Simulation summary

We ran r2SCAN+rVV10 on C12H14AgF6N6P (space group C2/c) and found that its electrons per atom (filled shells, Ag 4d) is 9.8, its band centre from the valence band top (filled shells, Ag 4d) is -2.76 eV, its electrons per atom (filled shells, C 2p) is 2.6, its band centre from the valence band top (filled shells, C 2p) is -5.98 eV, its electrons per atom (filled shells, P 3p) is 0.8 and its band centre from the valence band top (filled shells, P 3p) is -8.75 eV.
When Zn2InO2(PO4) (space group C2/c) is calculated with r2SCAN meta-GGA, the electrons per atom (filled shells, Zn 3d) is 9.9, the band centre from the valence band top (filled shells, Zn 3d) is -4.05 eV, the electrons per atom (filled shells, In 5s) is 0.6, the band centre from the valence band top (filled shells, In 5s) is -5.21 eV, the electrons per atom (filled shells, In 5p) is 0.7 and the band centre from the valence band top (filled shells, In 5p) is -4.28 eV.
When PbCdIn2Cl6 (space group P4mm) is calculated with r2SCAN+rVV10, the electrons per atom (filled shells, Pb 6s) is 2.0, the band centre from the valence band top (filled shells, Pb 6s) is -6.17 eV, the electrons per atom (filled shells, Pb 6p) is 1.3, the electrons per atom (filled shells, Cd 4d) is 10, the band centre from the valence band top (filled shells, Cd 4d) is -7.43 eV and the electrons per atom (filled shells, In 5s) is 2.0.
We ran r2SCAN+rVV10 on C16H13BrN2O4S (space group P-1) and found that its electrons per atom (filled shells, N 2p) is 3.4, its band centre from the valence band top (filled shells, N 2p) is -5.38 eV, its electrons per atom (filled shells, S 3p) is 3.7, its band centre from the valence band top (filled shells, S 3p) is -4.11 eV, its electrons per atom (filled shells, Br 4p) is 5.0 and its band centre from the valence band top (filled shells, Br 4p) is -2.71 eV.
When Mg2MnWO6 (space group R3) is calculated with r2SCAN+U, the electrons per atom (filled shells, Mn 3d) is 5.2, the band centre from the valence band top (filled shells, Mn 3d) is -2.26 eV, the electrons per atom (filled shells, W 5d) is 3.0, the band centre from the valence band top (filled shells, W 5d) is -5.61 eV, the electrons per atom (filled shells, O 2p) is 5.2 and the band centre from the valence band top (filled shells, O 2p) is -3.65 eV.
We ran r2SCAN meta-GGA on AcMg4In2 (space group R-3m) and found that its electrons per atom (filled shells, Ac 6d) is 2.4, its band centre from the Fermi level (filled shells, Ac 6d) is -1.91 eV, its electrons per atom (filled shells, Ac 5f) is 0.3, its band centre from the Fermi level (filled shells, Ac 5f) is -2.25 eV, its electrons per atom (filled shells, In 5s) is 1.4 and its band centre from the Fermi level (filled shells, In 5s) is -5.81 eV.
We ran r2SCAN meta-GGA on K3ZnH5 (space group I4/mcm) and found that its electrons per atom (filled shells, K 3p) is 6.0, its band centre from the valence band top (filled shells, K 3p) is -13.06 eV, its electrons per atom (filled shells, Zn 3d) is 10, its band centre from the valence band top (filled shells, Zn 3d) is -5.47 eV, its electrons per atom (filled shells, H 1s) is 1.6 and its band centre from the valence band top (filled shells, H 1s) is -1.48 eV.
We ran r2SCAN meta-GGA on RbPb2IO6 (space group P2_1/c) and found that its electrons per atom (filled shells, Rb 4p) is 5.9, its band centre from the valence band top (filled shells, Rb 4p) is -9.55 eV, its electrons per atom (filled shells, Pb 6s) is 1.8, its band centre from the valence band top (filled shells, Pb 6s) is -5.59 eV, its electrons per atom (filled shells, Pb 6p) is 1.0 and its band centre from the valence band top (filled shells, Pb 6p) is -3.02 eV.